Compound  Symmetry  System  Method  Remark  Vacancy trapping energy of interstitial argon neglecting zero-point energy (positive when trapping is favorable) [eV]  Ar–vacancy binding energy (relative to interstitial Ar, positive for attraction, with r2SCAN ZPE correction) [eV]
titanium silicide (TiSi)  No. 62  bound Ar–vacancy pair, with the vacancy on the Si site,, Ar coordination: 5 Ti + 2 Si  RPBE on rescaled r2SCAN geometries  not checked against measurements; the small cell strains the interstitial, raising its energy  5.38  5.39
titanium aluminum carbide (Ti$_{2}$AlC)  No. 194  bound Ar–vacancy pair, with the vacancy on the Ti site,, Ar coordinated by 5 Ti and 7 Al, one Al displaced from its lattice site onto the Ti sublattice  PBEsol on rescaled r2SCAN geometries  not checked against measurements; the lone vacancy reconstructs, with one Al atom moved from its own site to a site of Ti  3.78  3.80